DFT results

With r2SCAN, we obtain for Ca2O [No. 225] a net spin moment of 0.00 μB per atom.
With r²SCAN+rVV10, we obtain for Ag3Pb2Si3P6 [No. 217] a net spin moment of 0.00 μB per atom.
Calculations on Ti3Mo3Si2 [R32] with r2SCAN (remark: the magnetic order is undecided) yield a net spin moment of 0.12 μB per atom.
Calculations on InAlTe5 [No. 36] with r²SCAN+rVV10 yield a net spin moment of 0.00 μB per atom.
With PBEsol, we obtain for NiMn5N5 [No. 123] a net spin moment of 0.00 μB per atom.
Calculations on LiZn3 [No. 191] with r2SCAN yield a net spin moment of 0.00 μB per atom.
Calculations on Sc3In3Te4I4 [No. 160] with r²SCAN+rVV10 yield a net spin moment of 0.00 μB per atom.
With r2SCAN, we obtain for W4Cu2Ga7Al2Ge [No. 111] a net spin moment of 0.00 μB per atom.